O vacancy with added N near the interface of monoclinic HfO2(001) on amorphous SiO2, 2.5 Å into the monoclinic HfO2 from interface 1
functional: HISS
remark: one site in one model; not checked against measurements
passivation reaction energy (negative if exothermic) exchanging atoms with N2 molecules (Fermi level at mid-gap of monoclinic HfO2): -0.23 eV
passivation reaction energy (negative if exothermic) from NH3, releasing 3/2 H2 (Fermi level at mid-gap of monoclinic HfO2): 1.00 eV

oxygen vacancy with incorporated nitrogen near the interface between amorphous SiO2 and the amorphous InGaZnO4 beneath it, 5.6 Å into the amorphous SiO2 from interface 1
functional: DFT (r2SCAN)
remark: one site in one model; a lower state of another sort isn't counted; not checked against measurements
passivation reaction energy (negative if exothermic) exchanging atoms with N2 molecules (Fermi level at mid-gap of amorphous InGaZnO4): 3.35 eV
passivation reaction energy (negative if exothermic) from NH3, releasing 3/2 H2 (Fermi level at mid-gap of amorphous InGaZnO4): 4.34 eV

V_S–N pair near the amorphous HfO2/1L WS2 heterointerface, 1.5 Å into the monolayer WS2 from interface 1
functional: HSE06+D3(BJ)
remark: one site in one model; not checked against measurements
passivation reaction energy (negative if exothermic) exchanging atoms with N2 molecules (Fermi level at mid-gap of monolayer WS2): -1.79 eV
passivation reaction energy (negative if exothermic) from NH3, releasing 3/2 H2 (Fermi level at mid-gap of monolayer WS2): -0.67 eV

oxygen vacancy with incorporated nitrogen near the interface between amorphous Al2O3 and the amorphous InGaZnO4 beneath it, 1.6 Å into the amorphous InGaZnO4 from interface 2
functional: DFT (r2SCAN)
remark: one site in one model; includes a wider rearrangement of the stack; a lower structure may be missing; an unsure charge correction; not checked against measurements
passivation reaction energy (negative if exothermic) exchanging atoms with N2 molecules (Fermi level at mid-gap of amorphous InGaZnO4): 0.75 eV
passivation reaction energy (negative if exothermic) from NH3, releasing 3/2 H2 (Fermi level at mid-gap of amorphous InGaZnO4): 1.74 eV

V_O–N pair near the amorphous HfO2/1L MoS2 heterointerface, 1.1 Å into the amorphous HfO2 from interface 1
functional: HISS
remark: one site in one model; the defect moves or rebonds away from this site; a lower structure may be missing; not checked against measurements
passivation reaction energy (negative if exothermic) exchanging atoms with N2 molecules (Fermi level at mid-gap of monolayer MoS2): 3.00 eV
passivation reaction energy (negative if exothermic) from NH3, releasing 3/2 H2 (Fermi level at mid-gap of monolayer MoS2): 4.22 eV

V_O + N near the Al2O3/Al0.25Ga0.75N(0001) interface, 0.8 Å into the amorphous Al2O3 from interface 1, the Ga face, (0001), of Al0.25Ga0.75N against Al2O3
functional: HISS
remark: one site in one model; a nearby site is lower; a lower state of another sort isn't counted; a lower structure may be missing; not checked against measurements
passivation reaction energy (negative if exothermic) exchanging atoms with N2 molecules (Fermi level at mid-gap of Al0.25Ga0.75N): 0.63 eV
passivation reaction energy (negative if exothermic) from NH3, releasing 3/2 H2 (Fermi level at mid-gap of Al0.25Ga0.75N): 1.86 eV

oxygen vacancy with incorporated nitrogen near the interface between amorphous La2O3 and the amorphous SiO2 beneath it, 1.8 Å into the amorphous La2O3 from interface 1
functional: HISS
remark: one site in one model; the defect moves or rebonds away from this site; a lower structure may be missing; the passivant doesn't stay bonded at the defect; includes a wider rearrangement of the stack; an unsure charge correction; its depth differs with its charge; not checked against measurements
passivation reaction energy (negative if exothermic) exchanging atoms with N2 molecules (Fermi level at mid-gap of amorphous La2O3): 2.19 eV
passivation reaction energy (negative if exothermic) from NH3, releasing 3/2 H2 (Fermi level at mid-gap of amorphous La2O3): 3.41 eV

near-interface V_O–N defect in the a-Al2O3/β-Ga2O3(-201) stack, 1.1 Å into the amorphous Al2O3 from interface 1
functional: HISS
remark: one site in one model; a lower structure may be missing; not checked against measurements
passivation reaction energy (negative if exothermic) exchanging atoms with N2 molecules (Fermi level at mid-gap of β-Ga2O3): 1.28 eV
passivation reaction energy (negative if exothermic) from NH3, releasing 3/2 H2 (Fermi level at mid-gap of β-Ga2O3): 2.50 eV